First-principles data

PET-OMat-S (machine-learned potential) gives MgSiCo₂ (space group Fm-3m, #225) a bulk modulus of 163 GPa.